Simulation summary

HSEsol predicts that ScZn2NiB [P4/mmm] has a cell volume per atom of 13.2 Å3/atom.